Crystal	Space group	System	Functional	Mean atomic volume [Å^3/atom]
WMoO5 (tungsten molybdenum oxide)	Amm2	-0.5% isotropic strain within the (100) plane	MACE-MPA-0 (machine-learned potential)	14.2
ordered ZrSnS0.5Se3.5	Cm	-4.5% isotropic strain within the (100) plane	PBE+D3(BJ)	23.6
W3Mo2Si10	C2/m	+0.5% uniaxial strain along [001]	DFT-PBEsol	13.4
ordered Cd0.5Zn0.5S	P3m1	-	DFT-PBEsol	21.9